h-lithium manganese borate by vdW-DF-cx (remark: not the ground state) => maximum spin magnetic moment on a single atom 4.428 μ_B
Ta2Pt4Ni3, (001) film, about 8 Å thick (on the ordered crystal's own axes) by PBEsol+SOC => electron work function 4.88 eV
BaIrGe₃ [I4mm], arsenic-on-germanium substitution (AsGe) (4-fold site), 1 in 15 by DFT (r2SCAN) => lattice constant a 4.561 Å, unit cell dimension c 10.23 Å, mean distance between the dopant and its 4 nearest neighbours 2.663 Å, relative variation of the volume per atom -0.076 %
rhombohedral cadmium metastannate, gadolinium-on-cadmium substitution (GdCd), 1 in 8 by DFT-PBEsol => lattice constant a 5.508 Å, unit cell dimension c 15.07 Å, mean distance between the dopant and its 6 nearest neighbours 2.317 Å, relative variation of the volume per atom 1.710 %
ordered Mg₂IrGe₀.₅Si₀.₅ [P6̄m2], bismuth-on-germanium substitution (BiGe), 1 in 4 by MS-B86bl => D(E) averaged from about 0.4 eV below to about 0.4 eV above EF 0.247 states/eV per atom
CaMg₂Cu₂, thin (010)-oriented layer, about 9 Å thick (on the ordered crystal's own axes), with Cd for the outermost Mg by DFT-PBEsol (remark: doubtful) => D(E) averaged from about 0.2 eV below to about 0.2 eV above EF 0.519 states/eV per atom
Cd2Hg3Zn2Te7 [Cm], Cl substituting for Te (site 3 of 7), 1 in 21 by DFT (r2SCAN) => calculated energy gap between occupied and unoccupied states 0.000 eV
rock-salt InP [Fm-3m], Fe substituting for In, 12.5% Fe by PBEsol+DMFT => maximum PM-phase persistent d-shell moment 2.722 μ_B, largest equal-time local magnetic moment of any d shell 2.917 μ_B
SrPb2Ti3O9 [Pm], neutral Pb vacancy (site 1 of 2), 30-atom cell by hybrid DFT (HSE06) => calculated max. energy gap near EF 1.776 eV, calculated energy gap between occupied and unoccupied states 1.776 eV
In₆NAs₅ [P3m1], neutral indium antisite on the arsenic site (InAs) (site 5 of 5), 36-atom cell by B3PW91 (remark: doubtful) => calculated max. energy gap near EF 0.277 eV, calculated energy gap between occupied and unoccupied states 0.277 eV
Au₄InSn₂ [Pbam], (010) surface plane, 15.6 Å film by DFT-PBEsol => specific surface energy 0.70 J/m²
Co₂PtNi₃ [Amm2], (010) surface plane, 3.9 Å film by HSEsol (remark: doubtful: the run may have ended in a false, metastable or unconverged electronic or spin state) => D(E) averaged from about 0.2 eV below to about 0.2 eV above EF 0.185 states/eV per atom, electron spin polarization in an energy window around EF 11.02 %, maximum spin magnetic moment on a single atom 2.305 μ_B
RbCrS₂O₈ [P3̄], phosphorus-on-oxygen substitution (PO) (4-fold site), 1 in 24 by EV93 => calculated max. energy gap near EF 1.166 eV, calculated energy gap between occupied and unoccupied states 0.000 eV
La₂GaAl₄Si [Amm2] by HSE12s (remark: doubtful) => D(E) averaged from about 0.4 eV below to about 0.4 eV above EF 0.229 states/eV per atom, mixing energy relative to La₂GaAl₅ and La₂GaSi₅ in the Amm2 structure -32.57 meV atom⁻¹
yttrium oxychloride [R3̄m], bromine-on-chlorine substitution (BrCl), 1 in 8 by DFT (LDA) (remark: doubtful: it includes the strain energy of another functional's geometry) => ΔE_sub 0.42 eV
CuAlSSe [Cc] by DFT-PBEsol (remark: without LO-TO splitting) => maximum zone-center phonon frequency (no LO-TO splitting) 424 1/cm
ordered Cd₀.₂Zn₀.₈S₀.₄Se₀.₆ [Imm2], (100) surface plane, 7.9 Å film by r2SCAN+D3(BJ)-ATM => calculated energy band gap 2.31 eV
Hf₃CuC [Cmcm], (110) surface plane, 9.5 Å film by hybrid DFT (HSE06) (remark: doubtful: it includes the strain energy of another functional's geometry) => specific surface energy 2.43 J/m²
Cu4Li3 [C2/m] by r2SCAN+D3(BJ) => D(E) averaged from about 0.4 eV below to about 0.4 eV above EF 0.283 states/eV per atom
Hf₂Ta₅MoC₆ [P1], neutral tantalum vacancy (VTa) (site 4 of 5), 28-atom cell, from the pure elements by r2SCAN+SOC (remark: doubtful: it includes the strain energy of another functional's geometry) => E_form 5.12 eV
Fr₂WOCl₅ [I4mm], nitrogen-on-oxygen substitution (NO), 1 in 4 by r2SCAN+rVV10 => D(E) averaged from about 0.4 eV below to about 0.4 eV above EF 0.272 states/eV per atom
ordered Cd₀.₂₅Zn₀.₇₅S₀.₇₅Te₀.₂₅ [Cm] by DFT-PBEsol (remark: doubtful: the gap is so narrow that the bands may be inverted) => hole effective mass (harmonic mean over directions) 0.434 m₀
Ti₆TaIn₅ [Cmmm], (010) surface plane, 6.6 Å film by r2SCAN+D3(BJ) => specific surface energy 1.69 J/m²
Mg3HfTi2N6 [C2/m] by DFT (r2SCAN) => lattice constant a 5.317 Å, unit-cell edge length b 9.214 Å, unit cell dimension c 5.332 Å
CaNiIn4 [Cmcm], (110) surface, 4.2 Å film by r2SCAN+rVV10 (remark: doubtful) => D(E) averaged from about 0.2 eV below to about 0.2 eV above EF 0.682 states/eV per atom
Ti₃Pt₃Ge₂Si [Imm2], (100) surface plane, 4.2 Å film by WC (remark: doubtful: it includes the strain energy of another functional's geometry) => specific surface energy 2.12 J/m²
RbK₂ReO₄ [I4̄] by SCAN+rVV10 => calculated energy band gap 2.52 eV
Cs3IrF6 [C2/m], neutral O interstitial, 30-atom cell, from the pure elements by DFT-PBEsol => E_form -0.73 eV
ordered Ga₀.₈Al₀.₂As₀.₂Sb₀.₈ [Cm], (010) surface plane, 8.5 Å film by DFT (LDA) => ionisation energy 4.78 eV
SrZnGa₂ [Cmcm], (001) surface plane, 13.4 Å film by DFT-PBEsol => D(E) averaged from about 0.2 eV below to about 0.2 eV above EF 0.461 states/eV per atom
Sc₃Se, thin (001)-oriented layer, about 8 Å thick, with In for the outermost Sc by DFT (LDA) => electron work function 4.15 eV
CuAuSn [I4/mmm], gallium-on-gold substitution (GaAu), 1 in 10 by r2SCAN+D3(BJ)-ATM => D(E) averaged from about 0.4 eV below to about 0.4 eV above EF 0.294 states/eV per atom